Formula & Method & Electronic dielectric constant & n & Optical anisotropy Δn & Optical reflectivity at photon energies below E_g & Electronic polarizability volume [Å³ per formula unit] \\
\hline
chrysoberyl-type beryllium chromite & HSE06 & 4.46 & 2.11 & 0.070 & 0.128 & 8.11 \\